Calculations on Hf(HN(CH3)2)(N(CH3)2)2(NH) adsorbed on Hf/N-terminated HfN(100) with optB88-vdW//rev-vdW-DF2 (remark: the same calculation in rev-vdW-DF2 missed its lab check; the program warned about an electronic state) yield a formation energy (reference phases: Hf(s), CH4(g), NH3(g), H2(g)) of -0.34 eV.
With optB88-vdW//rev-vdW-DF2, we obtain for CF3C(O)2CHC(CF3)O/Ru(0001) (remark: the same calculation in rev-vdW-DF2 missed its lab check) a formation energy relative to H2O(g), CH4(g), HF(g) and H2(g) of 7.87 eV.
Calculations on the CH3CCHCCH2 adsorbate on the Al/Rh-terminated RhAl(110) facet with optB88-vdW//rev-vdW-DF2 (remark: the same calculation in rev-vdW-DF2 missed its lab check) yield an E_form using CH4 gas and H2 gas as references of 4.95 eV.
Calculations on substitutional Cl on the O site in amorphous Ga-Zn-O (Ga:Zn = 1:2) (Fermi level at the conduction band edge, reference states ½Cl2 and ½O2, oxygen site with original nearest neighbors Ga (1.89 Å) and Zn (1.96, 2.01, 2.02 Å)) with HISS (remark: a learned potential made the glass; not checked against measurements; one site in one model) yield a formation energy in charge state +1 of 2.19 eV.
With r²SCAN, we obtain for O_i defect in amorphous In-Ga oxide, cation ratio In:Ga = 1:1 (at a site where it rests at charge 0 as a peroxide ion, with O bonded to Ga at 1.95 Å, and O bonded to Ga at 1.92 Å, Ga at 1.96 Å, Fermi level at the conduction band minimum, against ½O2) (remark: a learned potential made the glass; not checked against measurements, and a related check on crystals missed; a single hole may be bound too weakly; one site in one model) a formation energy in charge state -1 of -0.16 eV.
With HISS, we obtain for model 2 of the a-SiO2/a-InGaZnO4 interface with a nearby oxygen vacancy (3.0 Å from interface 2 in a-SiO2, coordinated by 2 Si, EF at the a-InGaZnO4 VBM, chemical potential referenced to O2 molecules) (remark: one site in one model; not checked against measurements) a defect formation energy in charge state +2 of -0.88 eV and a defect formation energy in charge state +1 of 3.28 eV.
Calculations on SiBr adsorbed on the Si-terminated C54-TiSi2(111) surface precovered with 17.6 Si atoms/nm² (supercell area of 1.36 nm²) with r²SCAN+rVV10//rev-vdW-DF2 (remark: the same calculation in rev-vdW-DF2 missed its lab check on clean surfaces; the surface itself rearranges; the layer rearranges into a lower form than its reference; the layer has a lower arrangement that the search missed; the search may have missed a lower arrangement of the layer) yield a formation energy taking SiH4(g), HBr(g) and H2(g) as reference states of -1.70 eV and a ΔE_ads relative to the clean surface (positive = weaker adsorption) of -0.72 eV.
Calculations on H(ads) on Rh(111) with rev-vdW-DF2 (remark: this method missed its lab check) yield a formation energy referenced to gas-phase H2 of -0.52 eV.
With rev-vdW-DF2, we obtain for Ni(PF3)3(ads) on (Ni,Si)-terminated NiSi(111) (Si precoverage = 13.0 atoms/nm²) (supercell area of 1.54 nm²) (remark: this method missed its lab check on clean surfaces; the search may have missed a lower arrangement of the layer) a formation energy (reference phases: Ni(s), HF(g), PH3(g), H2(g)) of -6.81 eV and a ΔE_ads relative to the clean surface (positive = weaker adsorption) of 0.16 eV.
With RPBE//rev-vdW-DF2, we obtain for NbHCp adsorbed on Si-terminated NbSi2(10-12) (remark: the same calculation in rev-vdW-DF2 missed its lab check) a formation energy, ΔE_form, using solid Nb, CH4 gas and H2 gas as references of 4.16 eV.
With optB88-vdW//rev-vdW-DF2, we obtain for cyclo[CH(SiCl)CHCHCHCH]* on Co/Si-terminated CoSi2(110) (remark: the same calculation in rev-vdW-DF2 missed its lab check) a formation energy relative to HCl(g), SiH4(g), CH4(g) and H2(g) of 3.57 eV.
Calculations on AlClI on the Al-terminated (001) surface of θ-phase CuAl2 with RPBE//rev-vdW-DF2 (remark: the same calculation in rev-vdW-DF2 missed its lab check) yield a formation energy (reference phases: Al(s), HCl(g), HI(g), H2(g)) of -2.64 eV.
Calculations on O2 as a molecular interstitial in a low-density model of amorphous InGaZnO4 at 4.75 g/cm³ (cavity-adjacent site, triplet η¹-O2 when q = 0, terminal O not metal-coordinated, bound O at r(Zn–O) = 2.45 Å, EC − EF = 0, relative to O2(g)) with r²SCAN (remark: a learned potential made the glass; not checked against measurements, and a related check on crystals missed; without dispersion; one site in one model; includes a lasting rearrangement of the glass) yield a formation energy in charge state -1 of -0.69 eV.
With RPBE on r²SCAN geometries, we obtain for a neutral Ni-site vacancy in cubic nickel monoaluminide (Pm-3m, cubic) (remark: not checked against measurements) a defect formation energy with the Ni chemical potential set to bulk Ni of 1.04 eV.
With HISS, we obtain for the O-site N dopant in amorphous InGaZnO (In/Ga/Zn = 1/4/1) (substituting for O that had Ga neighbors at 1.82, 2.03 and 2.18 Å and one In at 2.34 Å, Fermi energy at the conduction band edge, with respect to ½N2 and ½O2) (remark: a learned potential made the glass; not checked against measurements, and a related check on crystals missed; a single hole may be bound too weakly; one site in one model) a formation energy in charge state 0 of 4.91 eV.
Calculations on substitutional F on the O site in amorphous In-Zn-O (In:Zn = 1:2) (at an O site originally bonded to Zn at 2.02 Å, In at 2.09 Å, In at 2.13 Å, Zn at 2.22 Å, Fermi level at the conduction band minimum, against ½F2 and ½O2) with DD-PBE0 (remark: a learned potential made the glass; not checked against measurements; one site in one model; may include the glass's own relaxation; the ion has left its site, so it's more like an interstitial near a neutral vacancy) yield a formation energy in charge state -1 of -0.58 eV.
With DD-PBE0, we obtain for the O-site F dopant in amorphous InGaZnO (In/Ga/Zn = 2/3/1) (threefold O site in the pristine host with Ga at 1.87 Å and In at 2.12 and 2.14 Å, EF = EC, ½F2 and ½O2 as references) (remark: a learned potential made the glass; not checked against measurements; one site in one model) a formation energy in charge state +1 of -0.70 eV.
With rev-vdW-DF2, we obtain for cyclo[C(CHCH)CCHCHCHCH] adsorbed on Mo(321) (remark: this method missed its lab check) an E_form using CH4 gas and H2 gas as references of 6.08 eV.
With optB88-vdW//rev-vdW-DF2, we obtain for SiCH2CHCH2 adsorbed on Si-terminated PtSi(011) (axes b < a < c) (remark: the same calculation in rev-vdW-DF2 missed its lab check) a formation energy taking CH4(g), SiH4(g) and H2(g) as reference states of 1.69 eV.
With DD-PBE0, we obtain for F_i defect in amorphous In-Zn oxide, cation ratio In:Zn = 1:3 (fluoride bridging three Zn atoms when the charge is -1, Zn–F bonds 2.03 Å, 2.09 Å and 2.26 Å long, EF at the conduction band bottom, F chemical potential taken from ½F2) (remark: a learned potential made the glass; not checked against measurements; one site in one model) a formation energy in charge state -1 of -3.34 eV.
With HSE06 (relaxed in HSE06), we obtain for F on O's site in amorphous In-Ga-Zn oxide (In:Ga:Zn = 3:1:2) (at an O site originally bonded to In at 2.07 Å, In at 2.13 Å, In at 2.15 Å, Fermi level at the conduction band minimum, against ½F2 and ½O2) (remark: a learned potential made the glass; not checked against measurements; one site in one model; the ion has left its site, so it's more like an interstitial near a neutral vacancy) a formation energy in charge state -1 of 0.15 eV.
Calculations on Mo(CH3C(CH2)(CH3)N)((CH3)3CN) adsorbed on Si-terminated hexagonal MoSi2(10-11) with optB88-vdW//rev-vdW-DF2 (remark: the same calculation in rev-vdW-DF2 missed its lab check) yield a formation energy (reference phases: Mo(s), CH4(g), NH3(g), H2(g)) of 4.26 eV.
With RPBE//rev-vdW-DF2, we obtain for PO/Ir(111) (remark: the same calculation in rev-vdW-DF2 missed its lab check) a formation energy taking H2O(g), PH3(g) and H2(g) as reference states of -1.65 eV.
Calculations on CH3CH(CH3)C(CH3)CH3 adsorbed on Ru/Si-terminated CsCl-type RuSi(110) with r²SCAN+rVV10//rev-vdW-DF2 (remark: the same calculation in rev-vdW-DF2 missed its lab check) yield an E_form using CH4 gas and H2 gas as references of 3.89 eV.